DFT results

Formula	Case	Functional	Remark	Result
InGaZnO4 with an amorphous structure	In atom (with a share of the trapped electrons; neighbours O at 2.16, 2.18 and 2.32 Å; H at 2.12 Å; nearest metal Zn at 2.63 Å; 1.94 Å from the defect) at an O vacancy holding one H (charge -1; as H on metal; the missing O was bonded to 2 In and 1 Zn; nearest metals In at 1.9 Å, Zn at 2.2 Å, In at 2.2 Å, Ga at 3.3 Å and Ga at 3.6 Å)	HSE06 on r2SCAN geometries	such values missed their lab check, which had only other elements; a learned potential made the glass; it may ionize in a larger cell; metals trap two of the electrons, and in HSE06 such forms are almost never as stable as charge +1; includes a lasting rearrangement of the glass	¹¹⁵In NMR quadrupolar coupling parameter C_Q -398 MHz; ηQ 0.69
polar orthorhombic (Pca21) ZrO2 with In on 6.25% of the cation sites and compensating vacancies on 1.56% of the O sites	(111) film at +2% biaxial strain, one quasi-random Zr30In2O63 cell, single domain, axis 1 the long one and 3 along the polarization as counted from fluorite	DFT (LDA)	not checked against measurements	piezoelectric stress constant e33 -1.40 C/m²; piezoelectric stress constant e31 -1.47 C/m²; piezoelectric stress constant e32 -1.67 C/m²; piezoelectric stress constant e15 -0.17 C/m²; piezoelectric stress constant e24 0.77 C/m²
gas-phase dissociative ionization e⁻ + MoO2Cl(NEtMe) → MoO2Cl⁺ + NEtMe + 2 e⁻	-	B2GP-PLYP-D3(BJ)//ωB97X-D3(BJ)	not checked against measurements	thermodynamic threshold energy at 0 K 12.96 eV
polar Pca2₁ phase of HfO2 with 3.12 cat.% Ba and compensating vacancies on 1.56% of O sites	in-plane lattice fixed to the polar phase's (001) plane at +2% biaxial strain, most stable orientation of this phase, one Hf31BaO63 special quasirandom structure	DFT-PBEsol	not checked against measurements	shortest axis of the pseudocubic unit cell 4.968 Å; pseudocubic lattice parameter bpc, with apc ≤ bpc ≤ cpc 5.121 Å; max(apc, bpc, cpc) 5.354 Å